DFT results

[DD-r2SCAN] diamond (carbon), manganese substitutional, in its lowest form at each charge: relaxation volume (charge +1, Fermi level at the valence band top) = 8.9 Å³, relaxation volume (charge +1, Fermi level at the conduction band bottom) = 9.8 Å³, slope of the formation energy with tensile biaxial strain in the (001) plane (charge +1, Fermi level at the valence band top) = -467 meV/%, slope of the formation energy with tensile strain under uniaxial stress along [110] (charge +1, Fermi level at the valence band top) = -231 meV/%
[r2SCAN+rVV10] Hf0.5Zr0.5O2 (polar orthorhombic Pca2₁) doped with Ca on 3.12% of the cation sublattice and charge-balanced by vacancies on 1.56% of O sites, (001) film at +1% biaxial strain, one quasi-random Zr16Hf15CaO63 cell, uniform polarization reversal with oxygen crossing the cation planes, through Pbcm (remark: not checked against measurements): switching barrier = 152.6 meV per formula unit, energy of the reversed state relative to the start, with the dopants left in place = 0.8 meV per formula unit, spontaneous polarization (half the charge switched along c) = 67.0 μC/cm²
[LAK on r2SCAN geometries] amorphous InGaZnO4 of low density (5.24 g/cm³), In atom (bonded to 6 O; 3.89 Å from the defect) at interstitial H (charge -1; as a hydroxyl; nearest metals Zn at 2.7 Å, In at 2.8 Å, Ga at 2.8 Å, In at 3.0 Å and Zn at 3.1 Å) (remark: such values missed their lab check, which had only other elements; a learned potential made the glass; metals trap two of the electrons, and in HSE06 such forms are almost never as stable as charge +1; includes a lasting rearrangement of the glass; the sign means little, as η is near 1): quadrupole coupling C_Q of ¹¹⁵In = 97 MHz
[HSE06 (relaxed in HSE06)] F on O's site in amorphous In-Ga oxide (In:Ga = 1:2), at an O site originally bonded to Ga at 1.83 Å, In at 2.06 Å, In at 2.15 Å (remark: a learned potential made the glass; not checked against measurements; one site in one model): reaction energy of filling the O vacancy (negative if favourable) (from ½F2, charge 0 when empty and +1 when filled, Fermi level at the conduction band minimum) = -3.31 eV, reaction energy of filling the O vacancy (negative if favourable) (from ½F2, charge +2 when empty and +1 when filled, Fermi level at the conduction band minimum) = -3.74 eV
[r2SCAN+rVV10 with HSE06 band edges] In3AlAs4 (P-43m), P on As's site, an ordered alloy, in the growth that favours it most, with chemical potentials relative to the elements of -0.24 eV for P and 0 eV for As (remark: not checked against measurements): formation energy with Fermi level at valence band top (charge 0) = 0.23 eV, formation energy with Fermi level in mid gap = 0.23 eV
[transition-state theory on PBE0-D3(BJ) with Lindemann falloff] gas-phase reaction Zn(C2H5)I → ZnHI + C2H4 (remark: the same calculation in ωB97M-V missed its lab check on main-group rates): log10 of the rate constant in s⁻¹ (300 °C, in 100 Pa of N2) = -5.9
[ωB97M-V//ωB97X-D3(BJ)] gas-phase dissociative ionization e⁻ + MeNHNH2 → NHMe + NH2⁺ + 2 e⁻, parent molecule: methylhydrazine: thermochemical threshold energy at 0 K = 13.82 eV
[r2SCAN+rVV10//rev-vdW-DF2] reaction NH* + O* → OH* + N* on N/Ti-terminated TiN(100) (remark: the same calculation in rev-vdW-DF2 missed its lab check): activation barrier from the separately adsorbed reactants = 1.37 eV
[DFT (r2SCAN)] an extra F atom in amorphous Ta36Si14N50, in one cell, at the most stable site, with nearby atoms Ta 2.07, Ta 2.09, N 2.49 Å away, without zero-point energy (remark: not checked against measurements; a learned potential made the glass): solution energy at the most stable site (per atom, from F2 gas) = -4.24 eV
[rev-vdW-DF2//r2SCAN+rVV10] amorphous Si3N4, surface groups: 4.3 NH2/nm² + 4.3 NH/nm², reaction N-H* + Ru(cymene)(chd) → N-Ru(cymene)(chd·H)* (Ru(cymene)(chd) = (1,3-cyclohexadiene)(p-cymene)ruthenium) at a full inhibitor layer of acetic acid (bound by AcOH + NH2* → C2H3O2* + NH3; 4.3 per nm²), 1.16 nm² cell (remark: not checked against measurements; a spectator ligand has slipped on or left its metal; its edge-sharing tetrahedra may be unusually reactive; one patch of a glass that a learned potential made; the slab has a lower form): transition-state energy (relative to the separated reactants) = 2.20 eV, activation barrier (from the adsorbed state) = 3.05 eV, shift of the transition-state energy by the inhibitor (inhibited less uninhibited surface, each at its best site) = 1.51 eV, reaction energy (from the separated reactants to the adsorbed products) = 1.30 eV
[ωB97X-D3(BJ)] gas-phase reaction Hf(CH3)2Cp2 + B(OH)(OSiH3)2 → Hf(OB(OSiH3)2)(CH3)2Cp + CpH, second reactant: a molecular model of boron's hydroxyl; surface modeled: silica: Hf-C distance (reacting bond in the first reactant) = 2.50 Å, Hf-C Mayer bond order (reacting bond in the first reactant) = 1.67, Hirshfeld charge on the Hf in the first reactant = 0.53 e, H-O distance (reacting bond in the second reactant) = 0.96 Å, H-O Mayer bond order (reacting bond in the second reactant) = 0.91
[r2SCAN+rVV10] zinc blende Ga0.75Sc0.25N doped with 12.5% Lu on the cation sites, stress-free, one quasi-random Ga30Sc12Lu6N48 cell: effective coordination number of Ga = 4.0, mean bond length of Ga = 1.969 Å, effective coordination number of Sc = 4.0, mean bond length of Sc = 2.078 Å, effective coordination number of Lu = 4.0, mean bond length of Lu = 2.156 Å
[r2SCAN-D4//ωB97X-D3(BJ)] gas-phase negative-ion formation process MoO + e⁻ → O⁻ + Mo (remark: not checked against measurements): thermochemical threshold energy at 0 K = 3.85 eV
[ωB97X-D3(BJ)] gaseous In(dmae), name: (2-dimethylaminoethoxo)indium: In-O distance = 2.070 Å, In-N distance = 2.531 Å, N-In-O angle = 75 degrees
[DFT (r2SCAN)] YNi2Ge2 (I4/mmm), r2SCAN structure: ballistic conductance per area (across the (001) plane) = 0.713 ×10¹⁵ S/m², ballistic conductance per area (across the (100) plane) = 0.621 ×10¹⁵ S/m², ballistic conductance per area (across the (110) plane) = 0.603 ×10¹⁵ S/m², ballistic conductance per area (across the (101) plane) = 0.664 ×10¹⁵ S/m², ballistic conductance per area (across the (111) plane) = 0.630 ×10¹⁵ S/m²
[rev-vdW-DF2//r2SCAN+rVV10] Si(111), with one H on each top Si atom, reaction Si-H* + HfCl4 → Si-HfCl3* + HCl (ligand exchange on a hydrogen-ended surface), 1.15 nm² cell (remark: not checked against measurements): adsorption energy before reaction (negative if bound) = -0.35 eV, reaction energy (from the separated reactants to the separated products) = 1.40 eV, reaction energy (from the separated reactants to the adsorbed products, before desorption) = 1.30 eV, desorption energy of the gaseous product = 0.10 eV
[hybrid DFT (HSE06)] HZO (HfZrO4) (Pc), carbon substituting for oxygen neighboring silicon substituting for hafnium, an ordered alloy, in its lowest form at each charge (remark: the supercell may bias an open shell's anisotropy; its two charges lie on unlike sites or axes; it may have changed its form; a charge isn't stable at this strain; not checked against measurements): transition level above the valence band top at +2% biaxial strain in the (001) plane (+2/+1) = 3.453 eV
[PBE0-D3(BJ)] gaseous W(NtBu)2(OMe)2: dipole moment = 0.85 D, HOMO energy = -6.46 eV, calculated HOMO-LUMO gap = 6.16 eV, zero-point energy = 884.5 kJ/mol, standard entropy at 298 K = 639 J/(mol K), harmonic wavenumber of the strongest infrared band = 1144 cm-1
[RPBE on rescaled r2SCAN geometries] molybdenum disilicide (MoSi2) (I4/mmm), unsupported (110) film with a thickness of 1.81 nm, made, 8 atomic layers, 300 K, current along [1-10] (remark: not checked against measurements): ballistic conductance per width = 6.79 G₀/nm, ballistic conductance per cross-sectional area = 0.288 ×10¹⁵ S/m², ratio to the bulk's ballistic conductance per area = 2.48, ratio to the bulk's conductivity (at the same constant relaxation time) = 1.48
[DFT (r2SCAN)] SiC (P63mc), B on C's site at the Si core of the basal 90° Shockley partial, 4H polytype, Burgers vector 1/3⟨1-100⟩, line along ⟨11-20⟩, glide plane (0001), core structure: glide set, with the single-period reconstruction, one defect per 12.3 Å of line (remark: this method missed its lab check in Si): binding energy to the dislocation (positive if they attract, Fermi level 0.51 eV above the valence band) = 2.28 eV, binding energy to the dislocation (positive if they attract, Fermi level 2.07 eV above the valence band) = 0.94 eV
[ωB97M-V/SMD//B3LYP-D4 with 12 explicit outer waters] aqueous [BaF(H2O)7]⁺, dodecahedral, singlet: total intrinsic atomic orbital charge on the outer waters = 0.29 e
[HSE06 (partly with r2SCAN force constants) + T-matrix and Boltzmann transport] zinc-blende GeSi, zinc at an interstitial site, ordered model, neutral, 1e20 defects/cm³ (remark: the same calculation in r2SCAN missed its lab check; from a small supercell, whose images affect the defect strongly; the real, disordered material conducts heat much less well): lattice thermal conductivity at 300 K (free paths limited by boundaries to 20 nm) = 7.92 W/(m K), lattice thermal conductivity at 300 K (free paths limited by boundaries to 100 nm) = 15.9 W/(m K), lattice thermal conductivity at 300 K (free paths limited by boundaries to 1000 nm) = 28.2 W/(m K)
[B2GP-PLYP-D3(BJ)//ωB97X-D3(BJ)] gaseous W(CO)5(PH3), name: pentacarbonyl(phosphine)tungsten (remark: not checked against measurements): vertical ionization energy = 8.08 eV, adiabatic ionization energy = 7.97 eV, vertical electron affinity = 0.21 eV
[rev-vdW-DF2] reaction Ru(acac)3* → Ru(CH3C(O)CC(CH3)O)(acac)2* + H* on Al-terminated RuAl(100) precovered with 1.2 acac per nm², 1.61 nm² cell, acac: acetylacetonate (remark: this method missed its lab check on clean surfaces' barriers; the barrier may be too high, as the path starts above the reactants' lowest state; any barrier to entering the layer is left out): energy of the transition state relative to the gas-phase reactant = -1.51 eV
[a collision-limit estimate on ωB97M(2)//PBE0-D3(BJ)] gas-phase reaction SiH3(NHtBu) → SiH3 + NHtBu (remark: not checked against measurements): log10 of an upper bound on the high-pressure rate constant in s⁻¹ (200 °C) = -26.2, log10 of an upper bound on the high-pressure rate constant in s⁻¹ (300 °C) = -18.3, log10 of an upper bound on the high-pressure rate constant in s⁻¹ (400 °C) = -12.8
[PBEsol on rescaled r2SCAN geometries] an extra Cl atom in amorphous Ti42Si8N50, in one cell, at the highest saddle of the easiest endless path, with nearby atoms Si 2.08, Ti 2.35, Ti 2.67, Ti 2.73 Å away, without zero-point energy (remark: not checked against measurements; the glass itself settled at a saddle, which makes this unsure; for H in metallic glasses such barriers are mostly above the measured ones; a learned potential made the glass): activation energy of permeation (per atom, from Cl2 gas) = 1.84 eV
[B2GP-PLYP-D3(BJ)//ωB97X-D3(BJ)] CH2⁻ formation from CH2FCH2 by gas-phase DEA with loss of neutral CH2F, parent molecule: 2-fluoroethyl radical (remark: not checked against measurements): thermochemical threshold energy at 0 K = 3.67 eV
[r2SCAN+rVV10 with HSE06 band edges] α-GeTe (R3m), interstitial Ti (remark: a lower state may be missing; a charge may not be stable; a further charge may be stable; this method missed its lab check): highest stable charge = 4 e
[r2SCAN+rVV10//rev-vdW-DF2] an adlayer of NO on Rh(211), 1.07 nm² cell (remark: the slab's lower magnetic state isn't used): mean adsorption energy per adsorbate (negative if bound) (13.1 per nm²) = -2.34 eV, mean adsorption energy per adsorbate (negative if bound) (14.1 per nm²) = -2.22 eV, mean adsorption energy per adsorbate (negative if bound) (16.9 per nm²) = -1.84 eV
[ωB97M-V without VV10//ωB97X-D3(BJ)] gaseous GaMeI2, name: diiodo(methyl)gallium: dipole moment = 2.12 D
[rev-vdW-DF2 on r2SCAN+rVV10 geometries] organosilicate glass (SiCOH) with one methyl group to each Si (modelled as Si22C22O33H66), reaction Si-CH3 + H2O → Si-OH + CH4 of one molecule with one Si-CH3 bond, at one 1.85 Å bond picked for a low transition state, with the attacked Si bonded to 2 O and 2 C, and the leaving C to 3 H and 1 Si at angles of 111°, 111° and 113° to the bond (remark: not checked against measurements; the glass is a bond-switching model): energy of the molecule beside the bond before it reacts (relative to the free gas and the empty glass) = -0.40 eV
[r2SCAN+rVV10//rev-vdW-DF2] dissociation of adsorbed Al(CH3)3Cl into adsorbed Al(CH3)2Cl and CH3 on the Al-terminated Al3Ta(110) surface (remark: the same calculation in rev-vdW-DF2 missed its lab check; an earlier saddle may be higher): activation barrier from the adsorbed reactant = 0.40 eV